MnFePt (space group Fmm2) by GGA-PBE → formation energy -0.12 eV per atom
TaTiW₅Mo (space group R3m) by optB86b-vdW (remark: doubtful: it includes the strain energy of another functional's geometry) → formation energy -0.07 eV per atom
Ru₂PtNi (space group P6̄m2) by GGA-PBEsol → formation energy 0.16 eV per atom
rhombohedral KO₃I by PBE+D4 (remark: doubtful: it includes the strain energy of another functional's geometry) → formation energy -0.75 eV per atom [expt.: KO3I (P1): formation enthalpy -501.4 kJ/mol (298 K)]